First-principles data

DFT (r2SCAN) gives the Ta_Hf–N_O pair in ordered Hf0.5Zr0.5O2 (No. 7) (C1-symmetry defect of charge -2 at a 4-fold coordinated oxygen site, polar orthorhombic structure with alternating (001) layers of hafnium and zirconium) a N–Ta bond length at the defect of 1.983 Å and a total magnetic moment (spin contribution) of 0 Bohr magnetons.